DFT results

Q: What does r²SCAN+rVV10 give for LiZnPSe4 (I-4, #82) (at 300 K)?
A: The third-order force as a percentage of the second-order force for classical thermal displacements is 19, the percent 4-phonon contribution to τ⁻¹ of heat-carrying phonons is 15 and the 100 × κ_C/(κ_P + κ_C) is 3.

Task: estimate the r2SCAN meta-GGA result for ThRh2B2C (I4/mmm, #139).
Answer: ρ (I ∥ a) at 300 K 14 micro-ohm cm and ρ_c(300 K) 12 micro-ohm cm